Simulation summary

PBEsol gives the (100) face of Mn3Ga2Al2 (space group C2/m) (t_film = 12.1 Å) a surface energy per unit area of 1.82 J/m².

TM gives the (010) face of Ba2HfOS3 (space group Immm) (t_film = 12.4 Å) (remark: doubtful: it includes the strain energy of another functional's geometry) a surface energy per unit area of 0.79 J/m².

vdW-DF3-opt2 gives the (100) face of V3W2Mo3 (space group Immm) (t_film = 4.6 Å) (remark: doubtful: it includes the strain energy of another functional's geometry) a surface energy per unit area of 3.64 J/m².

r2SCAN predicts that the (10-10) surface of Pt2PdSn6 (space group P-3m1) (15.7 Å film) (remark: doubtful: it includes the strain energy of another functional's geometry) has a surface energy per unit area of 0.77 J/m².

LDA+SOC predicts that the (11-20) surface of PdNi3 (space group R-3m) (3.9 Å film) (remark: doubtful: it includes the strain energy of another functional's geometry) has a surface energy per unit area of 2.49 J/m².

r2SCAN+rVV10 gives the (10-10) face of La2CrAl3 (space group P6_3/mmc) (t_film = 9.9 Å) (remark: doubtful: it includes the strain energy of another functional's geometry) a surface energy per unit area of 1.18 J/m².

PET-OMat-S (machine-learned potential) gives the (11-20) face of Mg2Pd4AuBi (space group R-3m) (t_film = 9.1 Å) a surface energy per unit area of 0.80 J/m².

r2SCAN+SOC predicts that the (110) face of ordered W0.5Mo0.5Si (space group P4mm) (t_film = 13.4 Å) has a surface energy per unit area of 2.33 J/m².

LDA predicts that the (11-20) face of CaAl2Si2-type BaMg2As2 (t_film = 8.9 Å) (remark: doubtful: it includes the strain energy of another functional's geometry) has a surface energy per unit area of 0.87 J/m².

HSE03 gives the (110) surface of CoNiAs (space group F-43m) (3.8 Å film) (remark: doubtful: it includes the strain energy of another functional's geometry) a surface energy per unit area of 1.40 J/m².

PBEsol gives the (11-20) face of Sc2BiTe (space group R-3m) (t_film = 6.2 Å) a surface energy per unit area of 0.93 J/m².

r2SCAN gives the (010) face of InAl3As3Sb (space group Cm) (t_film = 8.3 Å) a surface energy per unit area of 0.68 J/m².